Simulation summary

According to r2SCAN+rVV10, the reaction O-H* + RuCpEt(CO)2 → O-RuEt(CO)2* + CpH (RuCpEt(CO)2 = dicarbonyl(cyclopentadienyl)(ethyl)ruthenium) at a full inhibitor layer of (dimethylamino)trimethylsilane (bound by SiMe3(NMe2) + H* → SiC3H9* + C2H7N; 2.8 per nm²), less one molecule per cell, on amorphous SiO2 with 4.1 OH per nm² (1.45 nm² cell) (remark: not checked against measurements; one patch of a glass that a learned potential made; the slab has a lower form) has a transition-state energy (relative to the separated reactants) of 1.00 eV, an activation barrier (from the adsorbed state) of 1.70 eV, a shift of the transition-state energy by the inhibitor (inhibited less uninhibited surface, each at its best site) of 0.51 eV, a reaction energy (from the separated reactants to the adsorbed products) of 0.57 eV and a reaction energy (from the separated reactants to the separated products) of 1.44 eV.